Computed values

With r2SCAN+rVV10, we obtain for anosovite-type Ta3N5(110) on top of chalcopyrite MgGeP2(100) an interfacial work of separation of 1.18 J m⁻², a shortest distance across the interface of 1.70 Å and an interfacial dipole shift of -1.21 eV. With r2SCAN+rVV10, we obtain for hexagonal ZrNi3(0001) on top of rhombohedral LaAlO3(0001) (remark: this method failed a lab check: work of separation) an interfacial work of separation of 1.60 J m⁻². With r2SCAN+rVV10, we obtain for cubic ScSe(100) on top of orthorhombic Rb2P3(011) (remark: this method failed a lab check: work of separation) an interfacial work of separation of 0.63 J m⁻². With r2SCAN+rVV10, we obtain for Fm-3m TbTe(100) on P-3m1 HfS2(0001) (remark: this method failed a lab check: work of separation) an interfacial work of separation of 1.09 J m⁻².